Calculated properties

Ti3Sn in Cmcm | DFT-r2SCAN | mean absorption of a small sphere in water from 400 to 700 nm: 14.5 μm² per μm³
Pr2Tb3Ga4 in Pnma, wavelength: 633, thickness: 10 | r2SCAN+rVV10 | mean absorption of a small sphere in water from 400 to 700 nm: 21.7 μm² per μm³ | mean absorption of a small sphere in water from 700 to 1350 nm: 5.5 μm² per μm³ | mean ε2 of the transitions between bands from 800 to 2500 nm: 37.6
La2Te in R-3m, wavelength: 633, thickness: 10 | DFT-PBEsol | mean absorption of a small sphere in water from 400 to 700 nm: 24.5 μm² per μm³ | mean absorption of a small sphere in water from 700 to 1350 nm: 9.0 μm² per μm³ | mean ε2 of the transitions between bands from 800 to 2500 nm: 29.5
BiNiO3 in P21/c | r2SCAN+rVV10 | mean absorption of a small sphere in water from 400 to 700 nm: 16.8 μm² per μm³